Computed values

Crystal & System & Functional & Remark & Result \\
\hline
gaseous NbF2Cl & name: chlorodifluoroniobium & B2GP-PLYP-D3(BJ)//ωB97X-D3(BJ) & not checked against measurements; a ground state's spin is unsure & adiabatic electron affinity 1.26 eV; vertical detachment energy of the anion 1.80 eV \\
gaseous NHtBu & name: tert-butylaminyl radical & CCSD(T)//ωB97X-D3(BJ) & - & adiabatic electron affinity 0.81 eV \\
gaseous MnCl(CO)2 & name: dicarbonylchloromanganese & B2GP-PLYP-D3(BJ)//ωB97X-D3(BJ) & not checked against measurements; spin-contaminated; a ground state's spin is unsure & adiabatic electron affinity 1.54 eV \\
gaseous IrOCl & name: chlorooxoiridium & ωB97M-V//ωB97X-D3(BJ) & not checked against measurements; a ground state's spin is unsure & adiabatic electron affinity 2.69 eV \\
gaseous BCl3(PMe3) & name: trichloro(trimethylphosphine)boron & B2GP-PLYP-D3(BJ)//ωB97X-D3(BJ) & not checked against measurements; the ion is at best metastable; a dipole-bound anion wouldn't show in this basis & AEA (anion consists of loosely bound fragments) -0.61 eV \\
gaseous ScCp2 & name: bis(cyclopentadienyl)scandium & PBE0-D3(BJ)//ωB97X-D3(BJ) & not checked against measurements; a ground state's spin is unsure; more diffuse functions might bind the anion more; the ion is at best metastable & adiabatic electron affinity 0.08 eV; vertical detachment energy of the anion 0.24 eV \\
gaseous Co(O)H2 & name: dihydridooxocobalt & B2GP-PLYP-D3(BJ)//ωB97X-D3(BJ) & not checked against measurements; spin-contaminated; a species has a lower, rearranged form; a ground state's spin is unsure; the neutral has a lower form & adiabatic electron affinity 2.73 eV \\
gaseous Zr(NMe2)(OH)2 & name: (dimethylamido)dihydroxozirconium & B2GP-PLYP-D3(BJ)//ωB97X-D3(BJ) & not checked against measurements; more diffuse functions might bind the anion more & adiabatic electron affinity 0.27 eV; vertical detachment energy of the anion 0.29 eV \\
gaseous Ru(EtCp) & name: (ethylcyclopentadienyl)ruthenium & B2GP-PLYP-D3(BJ)//ωB97X-D3(BJ) & not checked against measurements; a ground state's spin is unsure & adiabatic electron affinity 0.50 eV; vertical detachment energy of the anion 0.49 eV \\
gaseous CHF2CHCF3 & - & ωB97M-V//ωB97X-D3(BJ) & not checked against measurements & adiabatic electron affinity 2.45 eV \\
gaseous IrCp(py) & name: (cyclopentadienyl)(pyridine)iridium & B2GP-PLYP-D3(BJ)//ωB97X-D3(BJ) & not checked against measurements; the ion is at best metastable; a dipole-bound anion wouldn't show in this basis & adiabatic electron affinity (rearranged anion) -0.01 eV \\
gaseous LiF & name: lithium fluoride & ωB97M-V//ωB97X-D3(BJ) & - & adiabatic electron affinity 0.21 eV \\